amorphous In-Ga-O with In:Ga = 2:1, O atom (neighbours In at 2.04 Å (which has 5 O), In at 2.09 Å (6 O), In at 2.13 Å (5 O); 2.42 Å from the defect) at interstitial H (charge -1; as H on metal; nearest metals In at 1.8 Å, In at 2.0 Å, In at 3.0 Å, In at 3.4 Å and Ga at 3.5 Å)
functional: DFT (r2SCAN)
remark: not checked against measurements; a learned potential made the glass; usually not the lowest form at this charge; includes a lasting rearrangement of the glass; without the cell's charged background, about 0.2 eV higher per unit of positive charge; with the core hole its sign may differ
initial-state O 1s core-level binding energy shift relative to the O average in the defect-free film: -0.30 eV
initial-state contribution to the O 1s binding energy shift, referenced to the same atom with no defect present: -0.52 eV